Simulation summary

We ran r²SCAN+rVV10 shifted to the HSE06 gap on rhombohedral CsRbAuBr (R3m) and found that its n(0) is 1.87, its electronic dielectric constant is 3.50, its 589 nm refractive index is 1.96, its optical anisotropy Δn in the long-wavelength limit is 0.010, its Δn at 589 nm is 0.025 and its Abbe number is 12. We ran DFT-r2SCAN on orthorhombic Y6Ni2Sb (Immm) and found that its CIELAB lightness is 75, its CIELAB a* is 3, its color parameter b* is 0.00 and its CIELAB chroma C* is 3.